Computed values

With HISS, we obtain for Nb2C (P-3m1, no. 164) an average volume per atom of 14 A^3/atom.